Simulation summary

Cr on Ti's site in rutile TiO2 [P42/mnm] (charge +1, spin 1/2, about C1 symmetry, nucleus: Ti with 6 O at 1.92 to 2.00 Å, 2.96 Å from the atom with the most spin) was studied in PBEsol on HSE06 geometries, where its net unpaired spin inside the atomic Voronoi polyhedron equals 0.008 electrons.
Boron replacing carbon next to phosphorus replacing carbon in 4H-SiC [P63mc] (4H polytype, charge +1, spin 1/2, on the quasi-cubic site of C and the quasi-cubic site of C, about C1 symmetry, nucleus: Si with 4 C at 1.88 to 1.90 Å, 4.76 Å from the atom with the most spin) was studied in DD-PBE0 on HSE06 geometries, where its net unpaired spin inside the atomic Voronoi polyhedron equals 0.014 electrons.
Within HSE06, Os on In's site in bixbyite In2O3 [Ia-3] (charge +3, spin 1, on the In site with 6 O at a mean 2.19 Å, about C2 symmetry, nucleus: Os with 6 O at 1.85 to 2.08 Å, part of the defect and with the most spin) is found to have a net unpaired spin inside the atomic Voronoi polyhedron of 1.306 electrons, a l = 0 projected spin population in the atom's PAW sphere of 0.074 electrons, a site-projected net spin of p character (PAW sphere) of 0.011 electrons, a d-orbital spin population in the atom's PAW sphere of 1.317 electrons and a f-electron spin density integrated over the atomic PAW sphere of -0.013 electrons.
Al on Si's site next to B on Si's site in Si2N2O [Cmc21] (charge 0, spin 1, about C1 symmetry, nucleus: Si with 1 O at 1.62 Å and 3 N at 1.66 to 1.82 Å, 3.23 Å from the atom with the most spin) was studied in DD-PBE0 on HSE06 geometries, where its net unpaired spin inside the atomic Voronoi polyhedron equals -0.007 electrons.
A substitutional selenium impurity next to a hydrogen interstitial defect in diamond cubic Si (charge 0, spin 1/2, about C3v symmetry, nucleus: Si with 3 Si at 2.34 to 2.35 Å and 1 Se at 2.45 Å, with the most spin, mean of 3 alike) was studied in HSE06 (remark: the cell is far too small for this state), where its net unpaired spin inside the atomic Voronoi polyhedron equals 0.083 electrons, its l = 0 projected spin population in the atom's PAW sphere equals 0.003 electrons, its site-projected net spin of p character (PAW sphere) equals 0.025 electrons and its d-orbital spin population in the atom's PAW sphere equals 0.001 electrons.
Zinc replacing lanthanum in hexagonal La2O3 [P-3m1] (charge +1, spin 1, about Cs symmetry, nucleus: La with 7 O at 2.30 to 2.70 Å, 2.7 Å from the atom with the most spin, mean of 2 alike) was studied in PBEsol on HSE06 geometries (remark: a lower, rearranged state exists), where its net unpaired spin inside the atomic Voronoi polyhedron equals 0.010 electrons.
Within r²SCAN on HSE06 geometries, silver replacing silicon in zinc-blende Si0.5Ge0.5 (an ordered alloy, charge +1, spin 1, about Cs symmetry, nucleus: Ge with 4 Si at 2.40 Å, 3.84 Å from the atom with the most spin, mean of 2 alike) is found to have a net unpaired spin inside the atomic Voronoi polyhedron of 0.034 electrons.
Arsenic on the gallium site next to tin replacing gallium in zinc-blende GaAs (charge 0, spin 1/2, about Cs symmetry, nucleus: Sn with 4 As at 2.57 to 2.61 Å, part of the defect, 4.87 Å from the atom with the most spin) was studied in PBEsol on HSE06 geometries, where its net unpaired spin inside the atomic Voronoi polyhedron equals 0.007 electrons.
Hafnium replacing aluminum next to hafnium replacing aluminum in alpha-Al2O3 [R-3c] (charge +1, spin 1/2, about D3 symmetry, nucleus: Hf with 6 O at 2.01 to 2.15 Å, part of the defect and with the most spin, mean of 2 alike) was studied in HSE06, where its net unpaired spin inside the atomic Voronoi polyhedron equals 0.337 electrons, its l = 0 projected spin population in the atom's PAW sphere equals 0.003 electrons, its site-projected net spin of p character (PAW sphere) equals 0.002 electrons and its d-orbital spin population in the atom's PAW sphere equals 0.320 electrons.
Within r²SCAN on HSE06 geometries, silver replacing silicon in β-Si3N4 (charge 0, spin 3/2, about Cs symmetry, nucleus: Si with 4 N at 1.71 to 1.74 Å, 4.13 Å from the atom with the most spin, mean of 2 alike) is found to have a net unpaired spin inside the atomic Voronoi polyhedron of 0.006 electrons.
Within r²SCAN on HSE06 geometries, aluminum replacing magnesium next to boron replacing magnesium in periclase (MgO) (charge +1, spin 1/2, about Cs symmetry, nucleus: O with 1 Al at 1.91 Å and 4 Mg at 1.99 to 2.17 Å, 2.76 Å from the atom with the most spin, mean of 2 alike) is found to have a net unpaired spin inside the atomic Voronoi polyhedron of 0.040 electrons.
Fluorine replacing oxygen next to lanthanum replacing hafnium in ordered Hf0.5Zr0.5O2 [Pc] (polar orthorhombic phase, Hf and Zr in alternate (001) planes, charge +1, spin 1/2, on the O site with 1 Hf and 2 Zr at a mean 2.11 Å, about C1 symmetry, nucleus: F with 2 Zr at 2.12 to 2.21 Å and 1 La at 2.45 Å, part of the defect, 3.41 Å from the atom with the most spin) was studied in PBEsol on HSE06 geometries (remark: a lower, rearranged state exists), where its net unpaired spin inside the atomic Voronoi polyhedron equals 0.000 electrons.
Titanium replacing hafnium in HfO2 [Pca21] (charge -2, spin 1, about C1 symmetry, nucleus: Hf with 7 O at 2.06 to 2.22 Å, 3.45 Å from the atom with the most spin) was studied in PBEsol on HSE06 geometries (remark: the electron may be partly the host's own), where its net unpaired spin inside the atomic Voronoi polyhedron equals 0.021 electrons.
Within r²SCAN on HSE06 geometries, manganese replacing zirconium in monoclinic ZrO2 (charge -1, spin 2, about C1 symmetry, nucleus: Zr with 7 O at 2.06 to 2.31 Å, 3.3 Å from the atom with the most spin) is found to have a net unpaired spin inside the atomic Voronoi polyhedron of 0.007 electrons.
Within PBEsol on HSE06 geometries, titanium replacing hafnium next to a silicon monovacancy in zircon-type HfSiO4 (charge -3, spin 1/2, about Cs symmetry, nucleus: Hf with 8 O at 2.05 to 2.27 Å, 2.05 Å from the atom with the most spin) is found to have a net unpaired spin inside the atomic Voronoi polyhedron of -0.002 electrons.
Within PBEsol on HSE06 geometries, indium replacing tin in rutile SnO2 [P42/mnm] (charge +1, spin 1, about C2v symmetry, nucleus: Sn with 6 O at 2.06 to 2.07 Å, 3.73 Å from the atom with the most spin, mean of 2 alike) (remark: not a gapped ground state in this method) is found to have a net unpaired spin inside the atomic Voronoi polyhedron of -0.001 electrons.